Relaxed structures from a DFT study of interstitial N at the Si core of the basal 90° Shockley partial in SiC (P63mc)

They can include metastable forms and reference structures, such as a clean host or a free molecule. Learned potentials proposed many of the starting structures, and made any amorphous part.

The defect in the dipole's cell (C448NSi448, charge +3), relaxed in r2SCAN:
897
Lattice="19.5304 -20.1947 -1.4829 17.7455 20.1947 1.5496 0 0 12.3107" pbc="T T T"
C 7.01 -2.977 -0.084
Si 5.332 -2.252 -0.101
C 19.103 -17.97 -0.019
Si 20.906 -17.345 -0.025
C 20.983 -15.452 -0.004
C 15.691 -15.422 0
Si 17.469 -14.796 0.002
Si 22.779 -14.83 0
C 17.499 -12.906 0.018
C 22.814 -12.924 0.024
Si 15.74 -12.269 0.021
Si 21.043 -12.288 0.023
Si 26.389 -12.324 0.046
C 10.429 -10.41 0.025
C 15.736 -10.394 0.035
C 21.052 -10.393 0.039
Si 13.965 -9.773 0.036
Si 19.273 -9.76 0.041
Si 24.619 -9.76 0.048
C 8.648 -7.947 0.004
Si 10.421 -7.351 0.037
C 31.814 -5.324 0.039
Si 6.934 -4.849 -0.033
C 33.735 -2.815 0.01
C 28.2 -2.676 0.048
Si 31.974 -2.168 0.008
C 26.399 -10.404 0.052
C 13.942 -7.898 0.051
C 19.252 -7.863 0.057
C 24.616 -7.839 0.06
C 29.975 -7.837 0.057
Si 15.697 -7.256 0.059
Si 21.023 -7.236 0.061
Si 26.4 -7.201 0.065
C 10.413 -5.505 0.061
C 15.646 -5.374 0.08
C 20.973 -5.34 0.076
C 26.389 -5.27 0.079
Si 12.139 -4.816 0.082
Si 17.392 -4.728 0.082
Si 22.74 -4.705 0.081
Si 28.2 -4.628 0.059
C 12.085 -2.932 0.128
C 17.281 -2.835 0.1
C 22.637 -2.799 0.096
Si 15.481 -2.219 0.115
Si 20.8 -2.195 0.095
C 15.26 -0.334 0.141
C 20.609 -0.305 0.102
Si 18.776 0.326 0.106
Si 24.086 0.434 0.111
Si 10.32 -2.406 0.155
Si 26.284 -2.192 0.152
Si 13.428 0.279 0.191
C 26.144 -0.303 0.364
C 9.898 -0.573 0.451
C 8.31 -0.558 1.101
Si 7.89 -2.39 1.442
C 2.925 -0.318 1.422
C 29.679 -0.215 1.429
Si 4.759 0.292 1.37
C 4.937 2.182 1.434
Si 6.779 2.765 1.44
Si 18.253 -17.329 1.522
C 23.656 -15.474 1.535
C 18.328 -15.44 1.537
Si 14.84 -14.767 1.541
Si 20.114 -14.811 1.539
Si 7.766 -7.344 1.537
C 7.779 -5.491 1.521
C 4.434 -2.874 1.451
Si 2.711 -2.213 1.457
Si 34.673 -2.191 1.545
Si 29.229 -2.091 1.547
C 34.881 -0.293 1.522
Si 36.69 0.334 1.52
Si 31.457 0.384 1.503
C 31.595 2.274 1.531
Si 33.375 2.89 1.536
C 6.82 4.673 1.495
Si 10.432 10.424 1.546
C 15.799 12.31 1.534
C 21.099 12.287 1.534
Si 17.584 12.932 1.53
Si 22.871 12.893 1.535
Si 12.244 12.962 1.535
C 17.642 14.826 1.511
C 22.907 14.767 1.512
Si 14.103 15.476 1.515
Si 19.435 15.453 1.505
C 19.55 17.35 1.475
Si 17.81 17.994 1.481
C 25.488 -12.95 1.578
C 14.858 -12.89 1.557
C 20.151 -12.914 1.558
Si 13.095 -12.262 1.558
Si 18.386 -12.28 1.56
Si 23.713 -12.302 1.568
C 13.088 -10.402 1.571
C 18.389 -10.393 1.576
C 23.725 -10.395 1.583
Si 11.314 -9.799 1.567
Si 16.615 -9.761 1.578
Si 21.942 -9.761 1.582
Si 27.292 -9.763 1.595
C 11.303 -7.942 1.577
C 16.589 -7.874 1.595
C 21.927 -7.856 1.597
C 27.298 -7.831 1.601
Si 13.054 -7.293 1.592
Si 18.352 -7.243 1.599
Si 23.704 -7.227 1.601
Si 29.085 -7.198 1.599
C 13.02 -5.422 1.617
C 18.298 -5.355 1.616
C 23.664 -5.323 1.615
C 29.102 -5.263 1.597
Si 9.542 -4.914 1.601
Si 14.752 -4.75 1.623
Si 20.054 -4.718 1.618
Si 25.444 -4.685 1.632
Si 30.933 -4.682 1.58
C 19.942 -2.821 1.63
C 31.01 -2.774 1.559
Si 18.127 -2.204 1.637
Si 23.51 -2.181 1.635
C 17.933 -0.317 1.645
C 23.316 -0.282 1.638
Si 21.446 0.345 1.632
C 10.512 2.084 1.646
C 15.943 2.202 1.638
C 21.259 2.231 1.619
C 26.439 2.381 1.623
Si 12.304 2.768 1.642
Si 17.699 2.84 1.624
Si 22.979 2.894 1.628
Si 28.175 3.032 1.557
C 12.239 4.67 1.6
C 17.617 4.727 1.599
C 22.924 4.768 1.594
C 28.181 4.871 1.553
Si 8.628 5.281 1.561
Si 14.02 5.33 1.597
Si 19.375 5.371 1.593
Si 24.659 5.451 1.589
Si 29.953 5.464 1.556
C 8.637 7.214 1.555
C 13.993 7.238 1.575
C 19.341 7.26 1.574
C 24.644 7.31 1.572
C 29.954 7.324 1.567
Si 12.205 7.858 1.568
Si 17.556 7.882 1.572
Si 22.866 7.906 1.572
Si 28.182 7.935 1.568
C 12.208 9.774 1.552
C 17.551 9.772 1.555
C 22.856 9.772 1.559
Si 15.776 10.406 1.551
Si 21.087 10.403 1.553
Si 26.397 10.39 1.564
C 9.558 -3.085 1.665
C 14.654 -2.859 1.652
C 25.358 -2.785 1.665
Si 12.868 -2.259 1.676
Si 16.108 0.31 1.667
C 12.58 -0.377 1.757
Si 10.706 0.186 1.89
Si 26.652 0.561 1.985
Si 7.493 0.207 2.748
C 5.618 -0.36 2.88
Si 28.858 0.552 2.89
Si 6.934 -4.849 3.045
C 7.011 -2.977 2.994
Si 5.332 -2.252 2.977
C 32.253 -0.27 3.042
Si 2.073 0.321 2.971
C 7.686 2.104 2.969
C 2.239 2.212 2.992
Si 4.058 2.824 2.982
Si 5.932 5.327 3.036
C 20.287 14.81 3.048
Si 22.07 15.425 3.043
Si 16.78 15.463 3.049
C 16.893 17.362 3.026
C 19.099 -17.97 3.06
Si 20.905 -17.345 3.053
C 20.982 -15.452 3.074
C 15.689 -15.423 3.077
Si 17.468 -14.797 3.078
Si 22.778 -14.83 3.078
C 17.499 -12.907 3.096
C 22.814 -12.925 3.102
Si 15.74 -12.269 3.098
Si 21.043 -12.289 3.101
Si 26.389 -12.324 3.124
C 10.429 -10.412 3.103
C 15.736 -10.394 3.114
C 21.051 -10.393 3.118
C 26.399 -10.404 3.13
Si 13.965 -9.773 3.113
Si 19.273 -9.761 3.119
Si 24.619 -9.76 3.126
C 8.648 -7.947 3.082
C 13.942 -7.898 3.129
C 19.25 -7.864 3.135
C 24.615 -7.839 3.138
C 29.976 -7.839 3.137
Si 10.421 -7.351 3.115
Si 15.697 -7.256 3.136
Si 21.021 -7.237 3.138
Si 26.4 -7.202 3.143
C 10.413 -5.505 3.138
C 31.814 -5.325 3.121
Si 28.181 -4.606 3.125
C 33.736 -2.816 3.09
C 28.17 -2.612 3.103
Si 31.977 -2.164 3.086
Si 34.049 0.35 3.059
C 34.208 2.24 3.072
C 29.021 2.4 3.07
Si 9.546 2.69 3.138
Si 30.781 2.957 3.071
C 9.529 4.623 3.117
C 14.937 4.709 3.141
C 20.277 4.739 3.134
C 25.546 4.84 3.124
C 30.815 4.822 3.088
Si 11.321 5.292 3.13
Si 16.707 5.355 3.134
Si 22.023 5.394 3.129
Si 27.3 5.482 3.097
C 11.312 7.216 3.109
C 16.673 7.252 3.114
C 21.996 7.273 3.113
C 27.295 7.333 3.104
Si 9.532 7.856 3.095
Si 14.884 7.871 3.111
Si 20.216 7.891 3.111
Si 25.519 7.926 3.109
C 9.538 9.78 3.085
C 14.883 9.771 3.094
C 20.207 9.771 3.095
C 25.511 9.779 3.104
Si 13.106 10.409 3.089
Si 18.436 10.407 3.091
Si 23.736 10.395 3.095
C 13.127 12.324 3.076
C 18.456 12.302 3.073
C 23.739 12.264 3.078
Si 14.921 12.939 3.072
Si 20.233 12.922 3.07
C 14.975 14.839 3.056
C 15.646 -5.374 3.158
C 20.97 -5.34 3.153
C 26.386 -5.276 3.158
Si 12.139 -4.815 3.159
Si 17.392 -4.728 3.159
Si 22.736 -4.705 3.155
C 12.085 -2.932 3.206
C 17.282 -2.835 3.176
C 22.628 -2.8 3.167
Si 10.321 -2.406 3.232
Si 15.482 -2.218 3.191
Si 20.796 -2.193 3.168
Si 26.228 -2.108 3.202
C 15.261 -0.334 3.216
C 20.603 -0.304 3.167
Si 18.775 0.326 3.176
Si 24.045 0.373 3.234
C 13.248 2.17 3.193
C 18.61 2.216 3.164
C 23.867 2.262 3.163
Si 15.019 2.818 3.173
Si 20.351 2.857 3.156
Si 25.559 2.991 3.151
Si 13.429 0.279 3.268
C 25.817 -0.243 3.379
C 9.899 -0.573 3.528
C 8.31 -0.558 4.178
Si 4.76 0.292 4.448
C 4.435 -2.874 4.529
Si 7.891 -2.39 4.519
Si 2.712 -2.213 4.535
C 2.928 -0.318 4.499
C 29.623 -0.207 4.455
Si 31.409 0.391 4.545
C 4.938 2.182 4.512
Si 6.78 2.765 4.517
C 17.998 19.892 4.543
Si 18.25 -17.328 4.6
C 23.656 -15.474 4.612
C 18.325 -15.44 4.615
Si 14.837 -14.767 4.615
Si 20.114 -14.811 4.616
C 14.856 -12.891 4.634
C 20.15 -12.914 4.636
Si 13.094 -12.263 4.634
Si 18.385 -12.28 4.638
Si 23.713 -12.302 4.646
C 13.088 -10.403 4.649
Si 11.314 -9.799 4.645
Si 7.767 -7.344 4.615
C 7.78 -5.491 4.598
C 30.99 -2.766 4.631
Si 34.665 -2.19 4.625
Si 29.205 -2.075 4.607
C 34.862 -0.292 4.609
Si 36.683 0.335 4.603
C 31.589 2.275 4.603
Si 33.369 2.889 4.608
Si 28.168 3.041 4.607
C 6.82 4.673 4.573
C 28.179 4.876 4.627
Si 8.628 5.281 4.638
Si 29.952 5.465 4.626
C 8.637 7.214 4.633
C 29.954 7.325 4.643
Si 12.205 7.858 4.646
Si 17.556 7.882 4.65
Si 22.865 7.906 4.649
Si 28.181 7.933 4.644
C 12.209 9.773 4.631
C 17.55 9.772 4.633
C 22.856 9.772 4.636
Si 10.432 10.424 4.625
Si 15.776 10.406 4.63
Si 21.086 10.403 4.631
Si 26.397 10.39 4.641
C 15.799 12.31 4.614
C 21.099 12.287 4.612
Si 17.584 12.932 4.609
Si 22.871 12.893 4.612
Si 12.244 12.962 4.615
C 17.642 14.826 4.591
C 22.907 14.767 4.59
Si 14.103 15.476 4.593
Si 19.435 15.453 4.583
C 19.55 17.351 4.555
Si 17.809 17.994 4.561
C 25.488 -12.95 4.656
C 18.388 -10.393 4.654
C 23.724 -10.395 4.661
Si 16.615 -9.761 4.656
Si 21.942 -9.761 4.66
Si 27.292 -9.763 4.673
C 11.303 -7.942 4.654
C 16.589 -7.874 4.673
C 21.926 -7.855 4.675
C 27.296 -7.831 4.68
Si 13.054 -7.293 4.67
Si 18.352 -7.243 4.676
Si 23.703 -7.224 4.678
Si 29.08 -7.192 4.672
C 13.021 -5.422 4.694
C 18.297 -5.354 4.694
C 23.662 -5.319 4.692
C 29.091 -5.248 4.665
Si 9.543 -4.914 4.678
Si 14.753 -4.75 4.701
Si 20.053 -4.718 4.695
Si 25.439 -4.675 4.698
Si 30.924 -4.675 4.653
C 9.558 -3.085 4.743
C 14.655 -2.858 4.73
C 19.941 -2.82 4.708
C 25.343 -2.769 4.725
Si 18.126 -2.202 4.714
Si 23.478 -2.174 4.714
C 17.931 -0.316 4.72
C 23.195 -0.288 4.736
Si 16.108 0.31 4.743
Si 21.398 0.342 4.721
C 10.512 2.084 4.724
C 15.941 2.202 4.716
C 21.246 2.231 4.699
C 26.429 2.397 4.683
Si 12.305 2.767 4.72
Si 17.697 2.84 4.701
Si 22.971 2.892 4.689
C 12.239 4.67 4.678
C 17.616 4.727 4.676
C 22.92 4.767 4.67
Si 14.02 5.33 4.675
Si 19.373 5.371 4.669
Si 24.656 5.447 4.658
C 13.994 7.238 4.653
C 19.34 7.26 4.652
C 24.644 7.307 4.65
Si 12.869 -2.259 4.753
C 12.582 -0.377 4.835
Si 26.598 0.553 4.894
Si 10.706 0.186 4.967
Si 7.494 0.207 5.826
Si 28.774 0.567 5.884
C 5.619 -0.36 5.958
Si 2.075 0.321 6.048
C 7.686 2.104 6.046
C 19.099 -17.969 6.135
Si 20.905 -17.345 6.13
Si 6.935 -4.849 6.123
C 7.011 -2.977 6.071
Si 5.333 -2.252 6.055
C 32.17 -0.262 6.124
Si 34.03 0.359 6.141
C 2.239 2.212 6.069
C 29.008 2.392 6.13
Si 4.058 2.824 6.059
Si 30.77 2.959 6.13
Si 5.932 5.327 6.113
Si 20.233 12.922 6.147
C 14.973 14.842 6.137
C 20.288 14.81 6.126
Si 22.07 15.425 6.121
Si 16.778 15.464 6.128
C 16.887 17.365 6.107
C 20.982 -15.452 6.151
C 15.685 -15.418 6.155
Si 17.469 -14.794 6.157
Si 22.778 -14.83 6.155
C 17.498 -12.906 6.174
C 22.814 -12.924 6.18
Si 15.739 -12.269 6.175
Si 21.043 -12.288 6.179
Si 26.389 -12.324 6.202
C 10.429 -10.412 6.181
C 15.736 -10.395 6.191
C 21.051 -10.393 6.195
C 26.398 -10.404 6.208
Si 13.964 -9.773 6.191
Si 19.273 -9.761 6.196
Si 24.618 -9.76 6.203
C 8.648 -7.948 6.16
C 13.942 -7.898 6.207
C 19.25 -7.864 6.213
C 24.613 -7.838 6.215
C 29.972 -7.832 6.213
Si 10.421 -7.351 6.192
Si 15.697 -7.256 6.214
Si 21.021 -7.237 6.216
Si 26.396 -7.201 6.219
C 10.413 -5.505 6.216
C 15.647 -5.373 6.236
C 20.968 -5.341 6.232
C 26.378 -5.272 6.23
C 31.805 -5.313 6.199
Si 12.14 -4.815 6.237
Si 17.393 -4.727 6.237
Si 22.734 -4.706 6.235
Si 28.17 -4.61 6.196
C 33.714 -2.804 6.169
C 28.145 -2.623 6.169
Si 31.943 -2.164 6.164
C 18.603 2.216 6.243
C 34.196 2.243 6.151
C 23.862 2.267 6.235
Si 9.546 2.69 6.216
Si 20.343 2.86 6.231
Si 25.555 2.995 6.193
C 9.529 4.623 6.195
C 14.937 4.709 6.219
C 20.274 4.741 6.212
C 25.545 4.839 6.202
C 30.81 4.819 6.162
Si 11.321 5.292 6.208
Si 16.707 5.355 6.212
Si 22.02 5.396 6.203
Si 27.301 5.478 6.171
C 11.312 7.216 6.187
C 16.673 7.252 6.192
C 21.995 7.274 6.19
C 27.296 7.329 6.183
Si 9.531 7.856 6.173
Si 14.884 7.871 6.189
Si 20.215 7.891 6.188
Si 25.519 7.927 6.185
C 9.538 9.781 6.163
C 14.883 9.772 6.172
C 20.207 9.771 6.172
C 25.512 9.779 6.18
Si 13.105 10.411 6.168
Si 18.436 10.407 6.169
Si 23.736 10.395 6.173
C 13.126 12.327 6.156
C 18.457 12.302 6.151
C 23.739 12.263 6.156
Si 14.92 12.941 6.151
C 12.086 -2.932 6.283
C 17.283 -2.833 6.255
C 22.621 -2.805 6.253
Si 10.321 -2.406 6.31
Si 15.483 -2.218 6.27
Si 20.786 -2.192 6.251
Si 26.212 -2.127 6.255
C 15.263 -0.333 6.295
C 20.568 -0.305 6.257
C 25.783 -0.25 6.343
Si 13.429 0.279 6.346
Si 18.759 0.325 6.261
Si 23.976 0.38 6.27
C 13.248 2.17 6.271
Si 15.019 2.818 6.252
C 9.899 -0.573 6.606
C 8.31 -0.558 7.256
Si 4.761 0.292 7.525
C 4.435 -2.874 7.606
Si 7.891 -2.39 7.597
Si 2.713 -2.213 7.612
C 2.929 -0.318 7.576
C 29.279 -0.196 7.572
Si 31.445 0.448 7.647
C 4.938 2.182 7.589
Si 6.78 2.765 7.595
C 19.55 17.351 7.632
Si 17.809 17.995 7.638
C 18.001 19.892 7.618
Si 18.253 -17.327 7.677
C 23.656 -15.473 7.69
C 18.326 -15.439 7.692
Si 14.841 -14.765 7.699
Si 20.114 -14.811 7.694
C 25.488 -12.95 7.733
C 14.854 -12.891 7.713
C 20.15 -12.913 7.714
Si 13.092 -12.264 7.713
Si 18.386 -12.279 7.716
Si 23.713 -12.302 7.724
C 13.087 -10.404 7.726
C 18.388 -10.393 7.732
C 23.724 -10.394 7.738
Si 11.314 -9.799 7.722
Si 16.615 -9.761 7.733
Si 21.942 -9.76 7.738
Si 27.291 -9.762 7.75
C 11.303 -7.942 7.732
Si 7.767 -7.344 7.692
Si 13.054 -7.293 7.747
Si 29.078 -7.191 7.749
C 7.78 -5.492 7.676
C 29.084 -5.244 7.742
Si 30.91 -4.665 7.731
C 30.953 -2.732 7.709
Si 34.662 -2.188 7.699
Si 29.131 -2.106 7.701
C 34.864 -0.29 7.673
Si 36.686 0.335 7.673
C 31.571 2.3 7.685
Si 33.376 2.901 7.689
Si 28.183 3.02 7.673
C 6.82 4.673 7.65
C 22.918 4.772 7.745
C 28.177 4.854 7.708
Si 8.628 5.281 7.716
Si 19.373 5.372 7.748
Si 24.651 5.458 7.729
Si 29.95 5.46 7.702
C 8.636 7.214 7.711
C 13.993 7.238 7.731
C 19.34 7.261 7.73
C 24.642 7.313 7.725
C 29.952 7.32 7.721
Si 12.204 7.858 7.724
Si 17.556 7.882 7.728
Si 22.864 7.909 7.725
Si 28.181 7.933 7.722
C 12.207 9.775 7.708
C 17.55 9.773 7.711
C 22.856 9.773 7.714
Si 10.43 10.426 7.701
Si 15.776 10.407 7.707
Si 21.086 10.404 7.708
Si 26.397 10.389 7.719
C 15.799 12.311 7.691
C 21.099 12.287 7.69
Si 17.584 12.932 7.687
Si 22.871 12.892 7.69
Si 12.241 12.967 7.693
C 17.642 14.826 7.669
C 22.908 14.766 7.668
Si 14.095 15.482 7.671
Si 19.435 15.453 7.661
C 16.589 -7.873 7.75
C 21.927 -7.853 7.752
C 27.295 -7.828 7.756
Si 18.352 -7.243 7.754
Si 23.704 -7.223 7.756
C 13.021 -5.422 7.772
C 18.297 -5.354 7.773
C 23.665 -5.316 7.772
Si 9.543 -4.914 7.756
Si 14.753 -4.75 7.779
Si 20.053 -4.717 7.775
Si 25.442 -4.673 7.776
C 9.558 -3.086 7.82
C 14.655 -2.858 7.808
C 19.94 -2.82 7.792
C 25.354 -2.758 7.805
Si 12.869 -2.259 7.831
Si 18.124 -2.202 7.796
Si 23.478 -2.178 7.793
C 17.927 -0.315 7.808
C 23.193 -0.286 7.804
Si 16.105 0.31 7.826
Si 21.385 0.343 7.795
Si 26.396 0.576 7.803
C 10.512 2.084 7.802
C 15.94 2.202 7.795
C 21.244 2.233 7.774
C 26.441 2.377 7.751
Si 12.305 2.767 7.798
Si 17.696 2.841 7.78
Si 22.962 2.902 7.756
C 12.239 4.67 7.756
C 17.616 4.727 7.755
Si 14.02 5.33 7.753
C 12.582 -0.377 7.912
Si 10.706 0.186 8.045
Si 7.494 0.207 8.904
C 5.619 -0.36 9.035
C 7.011 -2.977 9.149
Si 5.333 -2.252 9.132
Si 2.075 0.321 9.124
C 7.686 2.104 9.124
C 2.239 2.212 9.146
Si 4.058 2.824 9.136
C 19.101 -17.969 9.212
Si 20.906 -17.345 9.207
C 20.983 -15.452 9.229
C 15.689 -15.419 9.233
Si 17.47 -14.794 9.236
Si 22.779 -14.83 9.233
C 8.648 -7.947 9.237
Si 6.935 -4.849 9.2
C 33.717 -2.805 9.241
Si 31.949 -2.164 9.237
C 32.203 -0.259 9.181
Si 34.046 0.359 9.205
Si 29.095 0.601 9.173
C 34.199 2.244 9.225
C 28.993 2.394 9.234
Si 30.794 2.977 9.241
C 30.805 4.825 9.246
Si 5.932 5.327 9.191
Si 9.531 7.856 9.25
C 9.537 9.782 9.24
C 14.882 9.772 9.249
Si 13.105 10.411 9.244
Si 18.436 10.407 9.246
C 13.126 12.328 9.231
C 18.457 12.302 9.228
C 23.74 12.263 9.234
Si 14.92 12.942 9.227
Si 20.234 12.922 9.225
C 14.971 14.844 9.21
C 20.288 14.809 9.204
Si 22.07 15.425 9.198
Si 16.778 15.465 9.204
C 16.885 17.366 9.181
C 17.499 -12.905 9.252
C 22.814 -12.924 9.257
Si 15.739 -12.269 9.255
Si 21.043 -12.288 9.257
Si 26.389 -12.324 9.279
C 10.429 -10.411 9.258
C 15.736 -10.394 9.268
C 21.052 -10.392 9.273
C 26.398 -10.404 9.285
Si 13.964 -9.773 9.268
Si 19.274 -9.76 9.274
Si 24.619 -9.759 9.281
C 13.942 -7.898 9.284
C 19.252 -7.863 9.29
C 24.615 -7.838 9.293
C 29.973 -7.834 9.287
Si 10.421 -7.351 9.27
Si 15.697 -7.256 9.292
Si 21.022 -7.235 9.294
Si 26.398 -7.201 9.298
C 10.413 -5.505 9.294
C 15.646 -5.374 9.313
C 20.972 -5.339 9.311
C 26.382 -5.269 9.31
C 31.806 -5.313 9.268
Si 12.139 -4.815 9.315
Si 17.392 -4.728 9.315
Si 22.738 -4.703 9.316
Si 28.178 -4.618 9.29
C 17.282 -2.834 9.335
C 22.632 -2.797 9.338
C 28.16 -2.631 9.277
Si 15.481 -2.218 9.348
Si 20.793 -2.192 9.333
Si 26.255 -2.139 9.337
C 20.589 -0.303 9.345
C 25.883 -0.228 9.336
Si 18.766 0.326 9.345
Si 23.973 0.403 9.312
C 13.248 2.17 9.349
C 18.608 2.217 9.323
C 23.861 2.279 9.299
Si 9.546 2.69 9.293
Si 15.018 2.818 9.33
Si 20.348 2.861 9.311
Si 25.541 3.03 9.278
C 9.529 4.623 9.273
C 14.937 4.709 9.297
C 20.277 4.741 9.291
C 25.543 4.856 9.264
Si 11.321 5.292 9.286
Si 16.707 5.355 9.29
Si 22.022 5.397 9.283
Si 27.304 5.478 9.251
C 11.312 7.217 9.264
C 16.672 7.253 9.27
C 21.997 7.275 9.268
C 27.298 7.327 9.26
Si 14.884 7.871 9.267
Si 20.216 7.891 9.266
Si 25.52 7.925 9.263
C 20.207 9.771 9.25
C 25.512 9.777 9.259
Si 23.737 10.394 9.251
C 12.085 -2.932 9.361
Si 10.321 -2.406 9.387
C 15.261 -0.333 9.375
Si 13.428 0.279 9.425
C 9.899 -0.573 9.684
C 8.31 -0.558 10.334
Si 4.76 0.292 10.603
C 4.435 -2.874 10.683
Si 7.89 -2.39 10.674
Si 2.712 -2.213 10.689
C 2.928 -0.318 10.653
C 34.869 -0.291 10.746
C 29.64 -0.197 10.683
Si 36.688 0.335 10.749
Si 31.471 0.406 10.742
C 4.938 2.182 10.667
Si 6.78 2.765 10.672
C 6.82 4.673 10.728
C 17.642 14.826 10.745
C 22.908 14.766 10.745
Si 14.096 15.482 10.746
Si 19.435 15.453 10.738
C 19.55 17.351 10.708
Si 17.809 17.995 10.714
C 18 19.892 10.691
Si 18.255 -17.328 10.756
C 23.656 -15.473 10.768
C 18.329 -15.44 10.77
Si 14.84 -14.767 10.777
Si 20.115 -14.811 10.772
C 25.488 -12.95 10.811
C 14.856 -12.891 10.79
C 20.151 -12.913 10.791
Si 13.094 -12.262 10.793
Si 18.386 -12.28 10.794
Si 23.713 -12.302 10.801
C 13.088 -10.403 10.803
C 18.389 -10.393 10.809
C 23.725 -10.394 10.816
Si 11.314 -9.798 10.8
Si 16.615 -9.761 10.811
Si 21.943 -9.76 10.815
Si 27.292 -9.762 10.827
C 11.302 -7.942 10.809
C 16.589 -7.873 10.828
C 21.93 -7.852 10.83
C 27.297 -7.83 10.833
Si 7.766 -7.344 10.77
Si 13.054 -7.293 10.825
Si 18.352 -7.243 10.832
Si 23.708 -7.221 10.835
Si 29.083 -7.197 10.828
C 7.779 -5.491 10.754
C 13.02 -5.422 10.85
C 18.298 -5.354 10.85
C 23.672 -5.311 10.85
C 29.098 -5.26 10.821
Si 9.542 -4.914 10.834
Si 30.927 -4.678 10.811
C 30.991 -2.765 10.79
Si 34.666 -2.19 10.775
Si 29.2 -2.095 10.796
Si 26.375 0.679 10.795
C 31.591 2.285 10.767
C 26.399 2.453 10.818
Si 22.975 2.904 10.846
Si 33.379 2.897 10.772
Si 28.175 3.029 10.803
C 12.239 4.67 10.833
C 17.617 4.727 10.833
C 22.924 4.772 10.824
C 28.175 4.861 10.79
Si 8.628 5.281 10.794
Si 14.02 5.33 10.83
Si 19.375 5.372 10.827
Si 24.66 5.449 10.819
Si 29.95 5.464 10.793
C 8.636 7.214 10.788
C 13.993 7.238 10.808
C 19.341 7.261 10.808
C 24.646 7.307 10.805
C 29.952 7.322 10.801
Si 12.204 7.858 10.801
Si 17.556 7.882 10.806
Si 22.866 7.906 10.805
Si 28.181 7.934 10.801
C 12.207 9.774 10.785
C 17.551 9.773 10.788
C 22.857 9.771 10.792
Si 10.431 10.425 10.778
Si 15.776 10.407 10.784
Si 21.087 10.403 10.786
Si 26.397 10.389 10.797
C 15.799 12.311 10.767
C 21.099 12.286 10.767
Si 17.584 12.932 10.764
Si 22.871 12.892 10.768
Si 12.241 12.967 10.766
Si 14.752 -4.75 10.857
Si 20.054 -4.718 10.853
Si 25.453 -4.668 10.858
C 9.558 -3.086 10.898
C 14.654 -2.859 10.886
C 19.941 -2.821 10.869
C 25.381 -2.735 10.888
Si 12.868 -2.259 10.909
Si 18.125 -2.203 10.874
Si 23.508 -2.175 10.876
C 17.93 -0.317 10.886
C 23.291 -0.274 10.889
Si 16.107 0.31 10.904
Si 21.424 0.35 10.878
C 10.512 2.084 10.88
C 15.942 2.202 10.873
C 21.258 2.234 10.853
Si 12.304 2.768 10.876
Si 17.699 2.841 10.859
C 12.58 -0.377 10.991
Si 10.706 0.186 11.123
N 27.394 -0.034 11.864
Si 7.493 0.207 11.982
C 5.618 -0.36 12.113
Si 2.074 0.321 12.201
Si 28.964 0.537 12.241
C 7.686 2.104 12.202
C 2.239 2.212 12.223
Si 4.058 2.824 12.214
C 32.252 -0.269 12.273
Si 34.057 0.352 12.292
C 34.208 2.24 12.305
C 29.013 2.379 12.315
Si 30.782 2.959 12.317
C 30.812 4.82 12.324
Si 5.932 5.327 12.269
Si 27.303 5.483 12.338
C 11.312 7.216 12.342
C 16.672 7.253 12.347
C 21.998 7.273 12.346
C 27.297 7.332 12.337
Si 9.531 7.856 12.328
Si 14.884 7.871 12.344
Si 20.217 7.891 12.344
Si 25.52 7.926 12.343
C 9.538 9.782 12.318
C 14.883 9.772 12.326
C 20.208 9.771 12.328
C 25.512 9.779 12.336
Si 13.105 10.411 12.321
Si 18.437 10.406 12.324
Si 23.736 10.394 12.329
C 13.125 12.327 12.306
C 18.457 12.301 12.305
C 23.739 12.263 12.311
Si 14.92 12.941 12.303
Si 20.234 12.922 12.302
C 14.972 14.842 12.286
C 20.288 14.81 12.281
Si 22.07 15.425 12.276
Si 16.778 15.464 12.28
C 16.888 17.364 12.257
C 13.248 2.17 12.426
C 18.613 2.216 12.399
C 23.872 2.288 12.39
Si 9.546 2.69 12.371
Si 15.019 2.818 12.407
Si 20.354 2.859 12.391
Si 25.564 3.002 12.411
C 9.529 4.623 12.35
C 14.937 4.709 12.374
C 20.279 4.74 12.368
C 25.551 4.843 12.362
Si 11.321 5.292 12.363
Si 16.707 5.355 12.368
Si 22.025 5.395 12.364
C 18.001 19.892 13.769
